Computed values

YbCdGe (P31m), Hg substituting for Cd, 1 in 9 by SG4 (remark: doubtful: it includes the strain energy of another functional's geometry) → substitutional energy -0.05 eV
TaMo$_3$S$_6$Se$_2$ (P-6m2), Cl replacing Se (ClSe), substituted fraction x = 1/8 by r²SCAN+D3(BJ)+SOC (remark: doubtful: it includes the strain energy of another functional's geometry) → substitutional energy -1.30 eV
stannite copper zinc germanium sulfide (I-42m, tetragonal), point defect Si_Ge, 1 out of 5 by PET-OMAD-S+D3(BJ) (machine-learned potential) → substitutional energy -0.86 eV
Cd$_3$HgSe$_4$ (Pmn2$_1$), S replacing Se (SSe) (site 1 of 3), substituted fraction x = 1/16 by DFT-HSE06 (remark: doubtful: it includes the strain energy of another functional's geometry) → substitutional energy 0.03 eV
TaAu$_4$ (I4/mmm), Nb replacing Ta (NbTa), substituted fraction x = 1/5 by DFT-HSE06 → substitutional energy -0.17 eV
PtAu2Zn (P4mm), Al substituting for Zn, 1 in 8 by DFT-HSE06 → substitutional energy -1.02 eV
IrNi$_3$Si$_2$ (Pmc2$_1$), Cu replacing Ni (CuNi) (next to 8 Ni and 5 Si), substituted fraction x = 1/12 by DFT-HSE06 → substitutional energy 0.63 eV
Sr$_3$Cu$_2$O$_7$ (I4/mmm), Ba replacing Sr (BaSr) (9-fold site), substituted fraction x = 1/12 by rev-vdW-DF2 (remark: doubtful: it includes the strain energy of another functional's geometry) → substitutional energy 0.49 eV
B20 PtAl, Mn replacing Pt (MnPt), substituted fraction x = 1/16 by PET-OMat-S (machine-learned potential) → substitutional energy 1.85 eV
A15 Nb$_3$Ge (Pm-3n), Sb replacing Nb (SbNb), substituted fraction x = 1/24 by DFT-PBEsol → substitutional energy 0.28 eV
K2Li2SSe (P4mm), As substituting for S, 1 in 4 by r²SCAN+rVV10 (remark: doubtful: it includes the strain energy of another functional's geometry) → substitutional energy 3.27 eV
Hf$_4$GaSnN$_2$ (P-6m2), Ta replacing Hf (TaHf) (site 2 of 2), substituted fraction x = 1/16 by r²SCAN+SOC (remark: doubtful: it includes the strain energy of another functional's geometry) → substitutional energy 1.14 eV
stannite-type Cu$_2$HgSnSe$_4$, Be replacing Sn (BeSn), substituted fraction x = 1/4 by BEEF-vdW → substitutional energy 0.18 eV
Sr$_3$Au$_2$Al$_7$ (C2/m), Hg replacing Al (HgAl) (7-fold site), substituted fraction x = 1/21 by DFT-PBEsol → substitutional energy 0.00 eV
MgTl$_2$SnS$_4$ (I-42m), Bi replacing Sn (BiSn), substituted fraction x = 1/4 by WC (remark: doubtful: it includes the strain energy of another functional's geometry) → substitutional energy 1.60 eV
WC-type MoC, Ca replacing Mo (CaMo), substituted fraction x = 1/18 by DFT-r2SCAN → substitutional energy 5.13 eV
PdNi$_7$Ge$_4$ (Pm), Ir replacing Ni (IrNi) (site 2 of 7), substituted fraction x = 1/14 by PET-OMat-S (machine-learned potential) → substitutional energy 0.31 eV
Cu$_5$Sn (F-43m), Zn replacing Sn (ZnSn), substituted fraction x = 1/4 by DFT-r2SCAN → substitutional energy 0.15 eV
Y3TaO7 (Cmcm), La substituting for Y (8-fold site), 1 in 12 by DFT-r2SCAN → substitutional energy -0.10 eV
CdAs$_2$ (I4$_1$22), Sr replacing Cd (SrCd), substituted fraction x = 1/16 by DFT-HSE06 → substitutional energy -1.53 eV
3R-ScCuO$_2$, Al replacing Sc (AlSc), substituted fraction x = 1/7 by PET-OMAD-S (machine-learned potential) → substitutional energy 1.62 eV
Sr$_2$Zn$_7$Al (C222), Ba replacing Sr (BaSr), substituted fraction x = 1/6 by DFT-HSE06 → substitutional energy 0.14 eV
CuAl5 (P-3m1), Ge substituting for Al (site 3 of 3), 1 in 20 by DFT-r2SCAN → substitutional energy 0.62 eV
YMn2B2 (I4/mmm), C substituting for B, 1 in 10 by r²SCAN+rVV10 → substitutional energy 0.17 eV
MgLaNO (Pmc21), Al substituting for Mg, 1 in 8 by DFT (LDA) (remark: doubtful: it includes the strain energy of another functional's geometry) → substitutional energy -0.46 eV
LaYAl$_2$ (P4/mmm), Ga replacing Al (GaAl), substituted fraction x = 1/16 by DFT-PBEsol → substitutional energy -0.40 eV
V$_3$Cr$_5$ (Im-3m), Co replacing Cr ($\mathrm{Co_{Cr}}$) (next to 8 Cr), substituted fraction x = 1/20 by DFT (LDA) (remark: doubtful: it includes the strain energy of another functional's geometry) → substitutional energy 0.27 eV
Mg2SiO4 (Cmc21), Ge substituting for Mg (6-fold site), 1 in 20 by AM05 (remark: doubtful: it includes the strain energy of another functional's geometry) → substitutional energy 5.16 eV
LiCaGaN$_2$ (P2$_1$/c), P replacing N (PN) (site 2 of 2), substituted fraction x = 1/16 by WC (remark: doubtful: it includes the strain energy of another functional's geometry) → substitutional energy 1.91 eV
delafossite AgAlO$_2$ (R-3m), Hg replacing Al (HgAl), substituted fraction x = 1/7 by r²SCAN+D4 → substitutional energy 9.84 eV
Al$_2$NP (Pmc2$_1$), C replacing N (CN), substituted fraction x = 1/16 by DFT-HSE06 → substitutional energy 3.24 eV
Ta$_2$NbCN$_2$ (P3m1), W replacing Nb (WNb), substituted fraction x = 1/4 by DFT-r2SCAN → substitutional energy 0.57 eV